DFT results

Compound; Functional; E_seg per defect [eV]; Grain boundary energy [J m-2]; Excess volume per unit grain boundary area [Å]
a (21-30) grain boundary in Ru with S in hole 1 and O in hole 2; PET-MAD (a learned potential); -1.86; -0.441; 0.696
Cu Σ5(210) GB with interstitial S (site 1) and substitutional S (compressed site); PET-MAD (a learned potential); -0.544; -0.249; 2.42